DFT results

DFT (r2SCAN) predicts that Al2O3 in Cmc21 has a magnetic moment per atom of 0.0 μ_B/atom.
hybrid DFT (HSE06) gives BaBi6V4O20 in P-1 an E_form of -2.0 eV per atom.
DFT (r2SCAN) gives the cubic Ta₂WRu (211) surface in Fm3̄m a surface energy σ of 3.3 J m-2.
AFQMC on cohesion (against r²SCAN) gives tetragonal Li₂ZnGeS₄ in I4̄2m a ΔE_coh (AFQMC − DFT) of 0.09 eV per atom.
DFT (r2SCAN) predicts that trigonal CaMn₂As₂ in P3̄m1 has a mass density of 4.62 g/cm3, an E_compound − E_competing phases of -117 meV per atom and a cohesive energy per atom of 3.77 eV per atom.
DFT (r2SCAN) predicts that orthorhombic Y₂CuGe₄ in Amm2 has an E_form of -0.6 eV per atom.
HSE06 with independent particles predicts that hexagonal SrP in P6̄2m (wavelength: 589) has an electronic contribution to the relative permittivity from HSE06 bands at the independent-particle level of 6.50.
the RPA on the spins' coupling (on r²SCAN+U's orbitals) gives monoclinic V₃Si₂O₈ in P2₁/c a RPA energy difference ΔE = E(AFM) − E(FM) of -15 meV per magnetic atom.